delta-Ni5Ga3, orientation average, monocrystalline, completely diffuse surface scattering, lattice constant a < b by RPBE + a Boltzmann size-effect model (remark: not checked against measurements; its bulk resistivity comes from a calculation that missed its lab check) => resistivity of a 5 nm wide square wire at 295 K 43.9 μΩ cm, resistivity of a 10 nm wide square wire at 295 K 29.9 μΩ cm, resistivity of a 20 nm wide square wire at 295 K 22.9 μΩ cm, resistivity of a 50 nm wide square wire at 295 K 18.8 μΩ cm
gas-phase reaction SnH(NMe2)3 → Sn(NMe2)3 + H by PBE0-D3(BJ) => reactant Sn-H distance to the leaving group 1.714 Å, sum of Wiberg-Mayer bond orders to the leaving ligand 0.87, inverse compliance constant of the breaking bond 212 N/m, q_Bader(LG), reactant (LG = leaving group) -0.35 e, electronic dissociation energy to frozen fragments 306 kJ/mol